{"compound": "YPtAs", "space_group": "P6_3/mmc, No. 194", "method": "r2SCAN", "compression modulus [GPa]": 121}
{"compound": "TiReO4", "space_group": "I4_1md, No. 109", "method": "r2SCAN", "compression modulus [GPa]": 266}
{"compound": "CrV7Si3BO16", "space_group": "R3m, No. 160", "method": "r2SCAN", "compression modulus [GPa]": 219}
{"compound": "CuZn3Fe8O16", "space_group": "P-4m2, No. 115", "method": "r2SCAN+U", "compression modulus [GPa]": 183}
{"compound": "FeNiGe", "space_group": "Cmcm, No. 63", "method": "r2SCAN", "compression modulus [GPa]": 170}
{"compound": "BeAl2VO6", "space_group": "P2_1/c, No. 14", "method": "r2SCAN+U", "compression modulus [GPa]": 233}
{"compound": "Li2InBi", "space_group": "Fm-3m, No. 225", "method": "r2SCAN+rVV10", "compression modulus [GPa]": 35}
{"compound": "GaAlO3", "space_group": "R-3, No. 148", "method": "r2SCAN", "compression modulus [GPa]": 245}
{"compound": "Co3Pt", "space_group": "P4/mmm, No. 123", "method": "r2SCAN", "compression modulus [GPa]": 213}
{"compound": "BaSr3Ti2Tc2O12", "space_group": "P4/mmm, No. 123", "method": "r2SCAN", "compression modulus [GPa]": 188}
{"compound": "hexagonal Mn5Ge3", "space_group": "P63/mcm", "method": "PBEsol", "compression modulus [GPa]": 141}
{"compound": "LuMnAl2", "space_group": "Cmcm, No. 63", "method": "r2SCAN", "compression modulus [GPa]": 85}